{"compound": "silicon (100)-(2×1) with a single fluorine on each dimer atom", "system": "etch step (*Si)SiF3 + H(g) → *Si• + SiHF3(g) (H• breaking the last Si-Si back bond; once the site has reacted with 2 F2), lateral cell area of 1.18 nm²", "method": "r2SCAN+rVV10", "remark": "not checked against measurements", "adsorption energy before reaction (negative if bound) [eV]": -0.04, "reaction energy from the separated reactants to the separated products [eV]": -1.59, "ΔE_rxn (separated reactants → adsorbed products, before desorption) [eV]": -2.11, "desorption energy of the product molecule [eV]": 0.52}
{"compound": "α-cristobalite SiO2 cut along the (101) plane and hydroxylated to 4.9 Q³ Si–OH groups per nm²", "system": "etch step (*O)2SiF2 + CH2F2(g) → (*O)SiF3 + *OCH2F (CH2F2 breaking the Si-O back bond; once the site has reacted with 1 HF), periodic slab with a lateral area of 1.63 nm²", "method": "HSE06-D3(BJ)//r2SCAN+rVV10 with a ωB97M-V cluster correction", "remark": "not checked against measurements", "reactant adsorption energy (negative if bound) [eV]": -0.32, "ΔE_rxn from isolated reactants to product [eV]": -0.06}